Computed values

hexagonal La2O3 in P-3m1, Y on La's site next to Y on La's site, charge -1, spin 1/2, about C1 symmetry, nucleus: La with 7 O at 2.34 to 2.93 Å, 3.79 Å from the atom with the most spin | HSE06 hybrid DFT (remark: the defect's images may have set the spin's place; the isotropic part lacks core polarization) | principal ¹³⁹La hyperfine value (smallest in size): -5.89 MHz | principal ¹³⁹La hyperfine value (middle in size): 7.99 MHz | principal ¹³⁹La hyperfine value (largest in size): -8.33 MHz